Calculations on NaIrO₃ (Cmcm, #63) with HSE06 yield a computed band gap of 0.00 eV.

Calculations on ScGeTe3 (P21/m) with r2SCAN+rVV10 yield an average Sc Bader charge of 1.66 e, an average Ge Bader charge of 0.47 e and an average Te Bader charge of -0.71 e.

Calculations on TlAgCuBr₃ (P2₁/m, #11) with r2SCAN+rVV10 yield an effective electron mass in the b direction of 0.36 m_0, a conduction-band effective mass at 3° from [101] of 0.37 m_0 and a conduction-band effective mass at 5° from [101̄] of 0.91 m_0.

With r2SCAN, we obtain for La₂AgAuZn₄ (Amm2, #38) a La 5d PDOS per atom integrated over occupied states of 2.8, a normalized first moment of the occupied La 5d projected density of states about EF of -2.22 eV, a La 4f PDOS per atom integrated over occupied states of 0.2, a normalized first moment of the occupied La 4f projected density of states about EF of -1.64 eV, an Ag 4d PDOS per atom integrated over occupied states of 9.7 and a normalized first moment of the occupied Ag 4d projected density of states about EF of -5.25 eV.

With r2SCAN, we obtain for VMnRuPt (Pmmm, #47) an interband imaginary permittivity ε″ at 0.5 eV of 52, an interband imaginary permittivity ε″ at 0.75 eV of 39, an interband imaginary permittivity ε″ at 1 eV of 31, an interband imaginary permittivity ε″ at 1.25 eV of 36, an interband imaginary permittivity ε″ at 1.5 eV of 35 and an interband imaginary permittivity ε″ at 2 eV of 35.

With r2SCAN, we obtain for MgIr₂Al₃ (Cmmm, #65) a colour parameter L* of 71, a CIELAB a* of 5, a CIELAB b* of 15 and a chroma in the CIE L*a*b* colour space of 16.

With r2SCAN shifted to the HSE06 gap, we obtain for Zr₃GeO₈ (I4̄2m, #121) a RI at 589 nm (polarization ⊥ c) of 2.15 and a refractive index at 589 nm for light polarized along c of 2.08.

Calculations on BaAl₂Si₂ (I4/mmm, #139) with r2SCAN yield an average Bader volume per Ba atom of 25.5 Å³, an average Bader volume per Al atom of 14.2 Å³ and an average Bader volume per Si atom of 28.9 Å³.